First-principles data

According to r²SCAN, Ag2GaAl (C2/c) has an Ag 4d electron count per atom (filled states) of 9.8, a DOS-weighted average of E − EF over occupied Ag 4d states of -5.62 eV, a Ga 4s electron count per atom (filled states) of 1.3, a DOS-weighted average of E − EF over occupied Ga 4s states of -6.21 eV, a Ga 4p electron count per atom (filled states) of 2.3 and a DOS-weighted average of E − EF over occupied Ga 4p states of -4.07 eV.